We ran r²SCAN on Zn$_4$La$_2$GeSi$_3$ (P$\bar{4}$m2, #115) and found that its plasma energy is 4.59 eV, its RMS Fermi velocity is 7.74 ×10⁵ m/s, its ρ$_{0λ}$ product is 20.0 ×10⁻¹⁶ Ω m², its smallest principal plasma frequency is 1.82 eV, its ω$_p$,max is 5.47 eV and its ρλ product along the best axis is 14.4 ×10⁻¹⁶ Ω m².
When Cr$_2$MnSe$_2$S$_2$ (F$\bar{4}$3m, #216) is calculated with r²SCAN, the closest Cr–S contact distance is 2.43 angstrom, the closest Mn–Se contact distance is 2.44 angstrom and the closest Mn–S contact distance is 2.45 angstrom.
We ran r2SCAN+rVV10 on RbNaZn2Br6 (C2/c) and found that its formation energy relative to the convex hull is 58 meV/atom, its cohesion energy is 2.75 eV per atom and its volumetric mass density is 3.43 g/cc.
We ran r²SCAN on Sr$_3$Ca intermetallic (Pm$\bar{3}$m, #221) and found that its ε′(633 nm) is -8.7 and its imaginary permittivity ε″ at 633 nm is 4.8.
We ran r2SCAN shifted to the HSE06 gap on ZrIrZnAl (F-43m) and found that its zero-frequency electronic refractive index is 4.83, its ε$_∞$ is 23.3, its refractive index n (λ = 589 nm) is 4.97, its E$_{onset}$ (direct absorption, α = 1/μm) is 1.37 eV, its calculated absorption onset energy minus bandgap is 1.00 eV and its E$_{onset}$ (direct absorption, α = 10/μm) is 1.45 eV.
We ran r²SCAN on La6CoRuSn2 (I4/mmm) and found that its V$_{zz}$(Co) is 2.84 ×10²¹ V/m², its Co-site field-gradient asymmetry parameter is 0.00, its Co NQCC (absolute value) is 28.9 MHz, its max. NQR freq. (Co) is 6.19 MHz, its V$_{zz}$(Ru) is -1.33 ×10²¹ V/m² and its Ru-site field-gradient asymmetry parameter is 0.00.
When Sr$_2$Au$_3$Bi intermetallic (Fmmm, #69) is calculated with r²SCAN, the total DOS at the Fermi energy calculated with SOC is 0.34 per eV per atom.
We ran r²SCAN on Y3PdAl5 (P-62m) and found that its volume-normalised absorption cross-section of a small spherical particle in water over 400–700 nm is 14 μm²/μm³ and its volume-normalised absorption cross-section of a small spherical particle in water over 700–1350 nm is 4.9 μm²/μm³.
We ran r²SCAN on Sc$_4$SiAsTe$_2$ (P2/m, #10) and found that its intensity reflection coefficient at 450 nm is 37 %, its intensity reflection coefficient at 550 nm is 37 %, its intensity reflection coefficient at 633 nm is 42 % and its intensity reflection coefficient at 650 nm is 43 %.
We ran r2SCAN+rVV10 on C4H6CoN14 (P-1) and found that its formation energy relative to the convex hull is 370 meV/atom, its cohesion energy is 4.46 eV per atom and its volumetric mass density is 2.07 g/cc.
When Ni7GaSb2 (I4/mmm) is calculated with r²SCAN, the mean net atomic charge of Ni from Bader analysis is -0.13 e, the mean net atomic charge of Ga from Bader analysis is 0.44 e and the mean net atomic charge of Sb from Bader analysis is 0.24 e.
We ran r2SCAN+rVV10 on CrUS4 (P2/m) and found that its in-plane hole mass is 13 m0, its density of states effective mass of holes is 11 m0, its N$_V$ (300 K) is 9.4e+20 per cm³, its energy offset ΔE to the next same-spin valence band is 0.28 eV and its absolute VBM↑–VBM↓ separation is 0.31 eV.
We ran r²SCAN on ZrFe4Ag (F-43m) and found that its mean net atomic charge of Zr from Bader analysis is 1.52 e, its mean net atomic charge of Fe from Bader analysis is -0.25 e and its mean net atomic charge of Ag from Bader analysis is -0.52 e.
When strontium nickel fluoride (SrNi$_2$F$_6$) (P$\bar{3}$1m, #162) is calculated with r2SCAN+U shifted to the HSE06 gap, the n$_o$(589 nm) is 1.49 and the n (E ∥ c, λ = 589 nm) is 1.48.
When the 121Sb nuclear gamma resonance (NGR) spectrum of nickel aluminum antimonide (Ni$_9$Al$_2$Sb) (P4/mmm, #123) is calculated with r²SCAN, the δ$_{IS}$ (Sb, rel. to InSb) is 2.72 mm/s, the signed quadrupole coupling constant (QCC) of Sb is -2.64 mm/s, the V$_{zz}$(Sb) is 6.02 ×10²¹ V/m² and the Sb-site field-gradient asymmetry parameter is 0.00.
We ran r2SCAN+rVV10 on zirconium(IV) sulfide (P6$_3$mc, #186) and found that its single-crystal elastic constant C11 is 140 GPa, its single-crystal elastic constant C12 is 29.1 GPa, its single-crystal elastic constant C13 is 9.4 GPa, its single-crystal elastic constant C33 is 34.0 GPa and its single-crystal elastic constant C44 is 6.6 GPa.